DFT results

LiZnSb (space group P63mc) by r²SCAN+rVV10 => lattice thermal conductivity in its best direction at 300 K by the Boltzmann equation in r2SCAN 2.69 W/(m K)
HoSeF (space group Pnma, #62) by HSE06 (remark: 4f levels left out) => calculated least direct gap 4.19 eV